Simulation summary

Formula, Space group, Case, Functional, Remark, Result, expt.
an extra Tl atom in hydrogenated amorphous silicon carbonitride (SiCN:H) with 39% H, -, mean over cells' lowest sites, DD-PBE0 on r2SCAN geometries, not checked against measurements; the glass is a bond-switching model, (0/+1) level relative to the valence band maximum 3.50 eV, -
hydroxylated (0001) surface of α-Al2O3 with a bridging OH density of 15.3 nm⁻², -, "O atom (in Cl3MoO; bonded to Mo) of the adsorbed product of the step O-H* + MoOCl4 → O-MoOCl3* + HCl, surface coverage 0.73 nm⁻²", r2SCAN ΔSCF on r2SCAN+rVV10 geometries, "not checked against measurements; the product may have lower forms; less sure, as electrons probably drifted into a level that the hole pulls down", "ΔEB(O 1s) relative to Mo-bonded O in MoOCl4 gas -4.05 eV; O 1s BE shift due to final-state effects, referenced to O bound to Mo in MoOCl4 vapor -1.16 eV", -
ligand exchange [Al(C5H7O2)(H2O)4]²⁺ + C5H7O2⁻ ⇄ [Al(C5H7O2)2(H2O)2]⁺ + 2 H2O in aqueous medium, -, "ligand, in any protonation state: acetylacetonate", r2SCAN-D4/SMD//B3LYP-D4 with 12 explicit outer waters, the same calculation in ωB97M-V/SMD missed its lab check; the method's mean absolute error on like measurements is 1.9 log units; a structure keeps a stray imaginary mode, log₁₀ K_bind (25 °C) 8.0, -
hexagonal gallium nitride, -, Ag_i, DD-RSH-CAM, a lower state may be missing; a further charge may be stable; this method missed its lab check, "maximum stable charge state, q_max 1 e; lower limit of the stable charge states 0.00 e", -
wurtzite AlN with Ca on 8.33% of the cation sites and Si on 8.33% of the cation sites, -, "(0001) film at +2% biaxial strain, one quasi-random Al40Ca4Si4N48 cell, single domain", PBEsol, the same calculation in r2SCAN+rVV10 missed its lab check, "d33,f (clamped film, out-of-plane) 7.75 pm/V", -
alpha-quartz silica, -, "C_Si, spin-polarized, total moment 1 μB at charge state +1 and 0 μB at charge state 0", HSE06, such values missed their lab check, Franck–Condon relaxation energy in charge state 0 after a vertical transition from charge state +1 2.92 eV, -
reaction CpH* → (Cp)* + H* on N-terminated ε-TaN(10-11), -, -, r2SCAN+rVV10//rev-vdW-DF2, not checked against measurements, ΔE_rxn (species adsorbed separately) -0.66 eV, -
reaction intermediate along the gas-phase insertion pathway from AlH(CH3)2 and SiCl2 to Al(SiHCl2)(CH3)2, -, "singlet state, off-pathway, with both old and new bonds present", ωB97X-D3(BJ), -, distance between the Al and H atoms whose bond is broken in the reaction 1.79 Å; bond order (Mayer) of the Al–H bond broken on going from reactants to products 0.35; d(Al–Si) for the bond formed by the reaction 2.90 Å; MBO(Al–Si) for the bond formed during the reaction 0.19; d(Si–H) for the bond formed by the reaction 1.65 Å; MBO(Si–H) for the bond formed during the reaction 0.58, -
H/Si(100)-(2×1) (1 H per dimer atom) vs a-SiO2 (OH density 4.1 nm⁻²), -, "initial uptake of Mo(C6H6)2 with no inhibitor, precursor pressure of 10 Pa", transition-state theory on r2SCAN+rVV10 (no better than guessing on published processes), "this method missed its lab check on sticking probabilities; first steps on ideal surfaces, not a film's selectivity; one patch of a glass that a learned potential made; the limits are for a further step that takes 1 s or no time; the slab has a lower form; this approach missed its lab check on selectivity; uptake on H-terminated Si is rough; uptake on SiO2 may be too low", lower limit of log₁₀[r_uptake(H-terminated Si)/r_uptake(SiO2)] at 150 °C -12.3; lower limit of log₁₀[r_uptake(H-terminated Si)/r_uptake(SiO2)] at 250 °C -9.7; lower limit of log₁₀[r_uptake(H-terminated Si)/r_uptake(SiO2)] at 350 °C -7.9; upper limit at 150 °C of log10(uptake rate on H-terminated Si / uptake rate on SiO2) -9.4; upper limit at 250 °C of log10(uptake rate on H-terminated Si / uptake rate on SiO2) -4.7; upper limit at 350 °C of log10(uptake rate on H-terminated Si / uptake rate on SiO2) -1.6, -
gas-phase ion-pair formation e⁻ + SiH3(vinyl) → SiH3⁻ + C2H3⁺ + e⁻, -, -, B2GP-PLYP-D3(BJ)//ωB97X-D3(BJ), not checked against measurements, thermochemical reaction threshold ΔE(0 K) 11.39 eV, -
bixbyite indium oxide, -, "B_In, In site symmetry C2, defect charge 0, B off-site (interstitial + vacancy type)", r2SCAN, -, minimum principal value of the onsite force-constant tensor Φii of the boron atom 17.0 eV/Å²; middle eigenvalue of the on-site force-constant matrix of B 35.9 eV/Å²; maximum principal value of the onsite force-constant tensor Φii of the boron atom 39.5 eV/Å², -
the reaction Ru(CH2CHCH2)2(cod)(g) + 28 O3(g) → Ru(s) + 14 CO2(g) + 11 H2(g) + 28 O2(g), -, "cod: 1,5-cyclooctadiene", ωB97M(2) with measured sublimation enthalpies, the same calculation in ωB97M-V missed its lab check, ΔH_298K for the reaction -109.70 eV, -
exchange reaction GaF3(g) + Zn(C2H5)2(g) → Ga(C2H5)F2(g) + Zn(C2H5)F(g), -, -, PBE0-D3(BJ)//ωB97X-D3(BJ), not checked against measurements, heat of reaction ΔH at 298 K -60.8 kJ mol⁻¹, -
a free-standing (010) film of 10 cation layers cut from β (C2/m) Ga2O3, -, "indexed on a 12.2 × 3.0 × 5.8 Å cell, at +2% biaxial strain, bare", r2SCAN+rVV10, not checked against measurements, "eff. coordination no., cation layer 1 from the surface, avg. of both faces 4.2; eff. coordination no., cation layer 2 from the surface, avg. of both faces 4.4; eff. coordination no., cation layer 3 from the surface, avg. of both faces 4.8; eff. coordination no., cation layer 4 from the surface, avg. of both faces 4.9; eff. coordination no., cation layer 5 from the surface, avg. of both faces 4.9", -
"OH- and NH-terminated β-Si3N4(0001) (6.0 OH/nm², 6.0 NH/nm²)", -, "reaction O-H* + HfCl4 → O-HfCl3* + HCl at a full inhibitor layer of bis(dimethylamino)dimethylsilane (bound by SiMe2(NMe2)2 + H* → SiC4H12N* + C2H7N; 2.0 per nm²), less one molecule per cell,, at a gas pressure of 10 Pa, in a 1.50 nm² simulation cell", transition-state theory on ωB97M-V//r2SCAN+rVV10, "not checked against measurements; from a constrained structure, not a true saddle; the slab has a lower form; with estimated vibrations", "log10 of the net rate per site in s⁻¹ at 150 °C, for this reaction in the absence of competing ones -5.4; log10 of the net rate per site in s⁻¹ at 250 °C, for this reaction in the absence of competing ones -1.9; log10 of the net rate per site in s⁻¹ at 350 °C, for this reaction in the absence of competing ones 0.3", -
ferroelectric orthorhombic hafnium oxide, -, "H_i, lowest-energy configuration for each charge state", r2SCAN, not checked against measurements, "lowest eigenvalue of the elastic dipole tensor in charge state -1, with the Fermi level at the VBM (positive for lattice expansion) -0.8 eV; middle eigenvalue of the elastic dipole tensor, charge state -1, EF at the valence band maximum (positive for lattice expansion) 6.6 eV; largest eigenvalue of the defect force-dipole tensor at charge -1, with the Fermi level at the valence band edge (positive when the defect expands the lattice) 9.0 eV", -
the reaction CH3CH2C* → CH3CHC* + H* on Sc/Si-terminated ScSi(010) (axes c < a < b), -, -, harmonic transition-state theory on RPBE//rev-vdW-DF2, -, base-10 logarithm of the per-site reverse rate constant in s⁻¹ at 300 °C and unit coverages 5.6, -
fragmentation of gaseous SbCl2Br⁺ to SbClBr⁺ and a neutral Cl atom, -, -, ωB97M-V//ωB97X-D3(BJ), not checked against measurements, fragmentation energy at 0 K 1.45 eV, -
"Al adatom on freestanding pristine h-BN monolayer, biaxially stretched by 2%", -, -, r2SCAN+rVV10, this method missed its lab check, "adsorption energy at the most stable site, relative to the isolated atom (positive = bound) 0.33 eV; ETS (through-sheet penetration, free atom = 0) 5.23 eV; energy at the most stable site relative to bulk Al 3.41 eV; ΔETS for passing through the sheet (ref. bulk Al) 8.97 eV", -
a-Ti36W54N10, -, "melt-quenched, frozen ions", PBEsol + Kubo-Greenwood, "the same calculation in r2SCAN missed its lab check on glasses; its elements have begun to separate, so it may depend on the cell's size; a learned potential made the glass", residual resistivity 139 micro-ohm cm, -
an isolated pair of neutral H and Zr atoms, -, "lowest electronic state found, head-on collision, by centre-of-mass energy", scalar-relativistic Hartree-Fock, not checked against measurements, minimum interatomic separation R_min in a collision at 1 eV 1.327 Å; minimum interatomic separation R_min in a collision at 3 eV 1.215 Å; minimum interatomic separation R_min in a collision at 10 eV 0.995 Å; minimum interatomic separation R_min in a collision at 30 eV 0.760 Å; minimum interatomic separation R_min in a collision at 100 eV 0.523 Å; minimum interatomic separation R_min in a collision at 300 eV 0.331 Å, -
rutile iridium oxide, -, -, RPBE//rev-vdW-DF2, not checked against measurements, formation energy from the elements -0.60 eV/atom, formation enthalpy = -58 kcal/mol (298 K)
polar orthorhombic (Pca21) HfO2 with Y on 12.5% of the cation sites and compensating vacancies on 3.12% of the O sites, -, "(111) film at 0% biaxial strain, one quasi-random Hf28Y4O62 cell", r2SCAN+rVV10, not checked against measurements, lattice constant a 5.236 Å; unit-cell edge b 5.066 Å; cell parameter c 5.115 Å, -
"amorphous mixed oxide of indium, gallium and zinc in the atomic proportions 10:1:1", -, "O atom (bonded to 4 In; 2.77 Å from the defect) at interstitial H (charge -1; as H on metal; nearest metals In at 1.8 Å, In at 2.1 Å, In at 2.8 Å, In at 2.8 Å and In at 2.8 Å)", LAK on r2SCAN geometries, such values missed their lab check; a learned potential made the glass; usually not the lowest form at this charge, C_Q (e²qQ/h) of ¹⁷O -1.36 MHz, -
diamond cubic Si, Fd-3m, "B on Si's site next to In on Si's site, charge -1, spin 1/2, about C3v symmetry, nucleus: Si with 4 Si at 2.35 to 2.36 Å, 6.25 Å from the atom with the most spin, mean of 3 alike", HSE06, -, Voronoi spin population of the atom 0.019 electrons; s-projected spin magnetization within the atom's PAW sphere 0.001 electrons; spin-up minus spin-down p occupation in the atom's PAW sphere 0.008 electrons; d-projected spin magnetization within the atom's PAW sphere 0.001 electrons, -
surface reaction SiCl3N(C(CH3)(NCH3))(CH3)(ads) → Me-amd(ads) + SiCl3(ads) on NiSi(111) (Ni/Si termination), -, "Me-amd: N,N'-dimethylacetamidinate", rev-vdW-DF2, "not checked against measurements; a lower, chelated state may have been missed", ΔE_rxn (species adsorbed separately) -1.39 eV, -
Br⁻ production by DEA to gas-phase LaCl2Br with LaCl2 as the neutral fragment, -, -, PBE0-D3(BJ)//ωB97X-D3(BJ), not checked against measurements, thermochemical reaction threshold ΔE(0 K) 1.36 eV, -
W-W contact between bcc (110) faces with interfacial Si at 7 at/nm², -, "bottom layer named first, in-plane close-packed directions parallel", PBEsol, the same calculation in r2SCAN missed its lab check; an idealized interface; the parted faces rebuild; a lower structure may exist, work of separation at the weakest cut 5.61 J m-2, -
"Ne–Ag pair (neutral atoms, isolated)", -, "lowest electronic state found, head-on collision, vs. center-of-mass energy", scalar-relativistic Hartree-Fock, not checked against measurements, minimum interatomic separation R_min in a collision at 1000 eV 0.4888 Å; minimum interatomic separation R_min in a collision at 3000 eV 0.3206 Å, -
theta-copper dialuminide, I4/mcm, Au_Al, PBEsol, not checked against measurements, hydrostatic strain-induced shift in formation energy at ΔV/V = -1.5% 7 meV; hydrostatic strain-induced shift in formation energy at ΔV/V = +1.5% -6 meV; ΔEf at -2% biaxial strain in the (001) plane 86 meV; ΔEf at +2% biaxial strain in the (001) plane -117 meV; ΔEf at -1% strain under uniaxial stress along [100] 14 meV; ΔEf at +1% strain under uniaxial stress along [100] -18 meV, -
aqueous reaction HCl + [Si(OH)3(OGa(OH)3)]⁻ → Si(OH)4 + [GaCl(OH)3]⁻, -, "undissociated species, c = 1 mol/L, pure H2O as implicit solvent only", LC-ωPBE-D3(BJ)/SMD//B3LYP-D4, checked against only a few measurements, Gibbs free energy of reaction at 25 °C -56.7 kJ mol⁻¹, -
"loss of one I atom from adsorbed SiIN(CH3)2 to the surface, forming SiN(CH3)2* and I*, on Si-terminated TiSi2 (C54) (111)", -, -, rev-vdW-DF2, -, d(Si–I) at the transition state for the bond being cleaved 3.34 Å; magnitude of the imaginary frequency at the transition state in the rigid-slab approximation 24 cm⁻¹; transition-state net Bader charge of the adsorbate -0.36 e; zero-point energy correction to the forward activation energy -0.03 eV, -